Simulation summary

When S2SeZn3 [P3m1] (+1.5% biaxial strain in the (0001) plane) is calculated with Stillinger-Weber (force field), the volume is 21.1 Å³ per atom.

When ordered GaP0.5Sb0.5 [P-4m2] (+3% biaxial strain in the (001) plane) is calculated with HSEsol, the theoretical smallest direct gap is 0.678 eV.

We ran DFT-r2SCAN on the Ti-W-Al compound TiW2Al [Fm-3m] and found that its density of states within about 0.2 eV of the Fermi level is 1.393 states/eV per atom and its mean Fermi velocity is 2.936 10⁵ m/s.

When C8NbSi7 [P3m1] is calculated with PET-OMat-S (machine-learned potential) (remark: without LO-TO splitting), the highest zone-center phonon frequency is 887 cm⁻¹.

We ran AM05 on AlCu [Pm-3m] (at 2 GPa) and found that its density of states within about 0.2 eV of the Fermi level is 0.306 states/eV per atom.

When Nb2WTiO8 (niobium tungsten titanium oxide) [Pm] (+1.6% biaxial strain in the (001) plane) is calculated with SCAN, the density of states within about 0.4 eV of the Fermi level is 0.485 states/eV per atom.

Measurements on InS (β, orthorhombic) find a smallest direct gap of 2.58 eV. When InS (indium sulfide) [P-6m2] is calculated with GW (G0W0 from PBEsol), the theoretical smallest direct gap is 1.340 eV.

We ran DFT-PBE on ScGa2AlO6 (scandium gallium aluminum oxide) [Cm] and found that its shortest distance from Ga to its first shell of neighbours is 1.848 Å and its longest distance from Ga to its first shell of neighbours is 2.002 Å.

We ran DFT-PBE on tetragonal O3W [P4/nmm] and found that its shear modulus (Hill average) is 92.02 GPa, its Young's modulus (Hill average) is 229.5 GPa and its energy relative to the Pm-3m structure is -27.80 meV/atom.

In the lab, InGaO3 (β-Ga2O3 type, C2/m) shows a band gap of 3.3 eV (approximate). We ran HSE06@PBE on InGaO3 (indium gallium oxide) [R32] and found that its theoretical smallest direct gap is 3.116 eV.

We ran DFT-PBE on AsAuO6Sn2 [Pmm2] (remark: doubtful) and found that its theoretical smallest direct gap is 0.675 eV.

We ran DFT-PBE on VMoC (vanadium molybdenum carbide) [P3m1] (-1% biaxial strain in the (11-20) plane) and found that its volume is 11.6 Å³ per atom.

We ran DFT-PBE on Sr3FeWO7 (strontium iron tungsten oxide) [I4mm] and found that its formation energy is -2.39 eV per atom.

We ran DFT (LDA) on the Au-Cu-Sn compound AuCu3Sn4 [P2/m] (+1.5% uniaxial strain along [100]) (remark: doubtful: the k-mesh, or the interpolation on it, may be too coarse) and found that its density of states within about 0.2 eV of the Fermi level is 0.331 states/eV per atom.

We ran LDA (VWN) on ordered W0.5Mo0.5PI [P-6m2] and found that its density of states within about 0.2 eV of the Fermi level is 0.632 states/eV per atom.

When Ge3Si3N8 [R3] (-3.6% uniaxial strain along [0001]) is calculated with HSE06@PBE, the theoretical band gap is 4.53 eV.

When ordered Ga0.75Al0.25Sb [R3m] is calculated with r2SCAN+D3(BJ), the volume is 28.6 Å³ per atom.

We ran PBE+D3(BJ) on a sheet of Bi2Te3 (bismuth telluride) (+2% biaxial strain in its plane) and found that its theoretical band gap is 0.86 eV.

We ran DFT-r2SCAN on the Y-Cu-Ga compound Y2CuGa8 [P4/mmm] and found that its volume is 18.3 Å³ per atom.

We ran PET-OMat-S (machine-learned potential) on In2Al5As5Sb2 [R3m] and found that its volume is 27.0 Å³ per atom.

We ran GFN1-xTB (tight binding) on 2H-Se2W (+3% shear strain between [1-100] and [0001]) (remark: doubtful) and found that its mean electron effective mass is 0.55 electron masses.

When a sheet of SeTeTi (on the lattice of HfSeTe) is calculated with DFT-PBE, the density of states within about 0.2 eV of the Fermi level is 0.254 states/eV per atom.

When SSn3Te2 [P-3m1] (+2% uniaxial strain along [0001]) is calculated with DFT-PBEsol (remark: without LO-TO splitting), the highest zone-center phonon frequency is 177 cm⁻¹.

When the Fe-Co-Pd compound Fe3CoPd2 [P3m1] is calculated with BLYP, the theoretical band gap is 0.00 eV.